Simulation summary

[r2SCAN for the defects, against the other code's G0W0 band edges] TiSn7O16 in Immm: p-type pinning energy E_pin(p) − E_VBM(G₀W₀) = 1.16 eV, n-type doping limit below the G0W0 CBM = -1.44 eV
[r2SCAN for the defects, against the other code's G0W0 band edges] BaBi₂O₆ in P3̄1m: p-type pinning energy E_pin(p) − E_VBM(G₀W₀) = 1.54 eV, n-type doping limit below the G0W0 CBM = -1.14 eV